Within CCSD(T)//PBE0-D3(BJ), the gas-phase reaction As(nPr)Cl2 → AsCl2 + nPr is found to have a bond dissociation energy at 298 K (as an enthalpy) of 259.9 kJ/mol.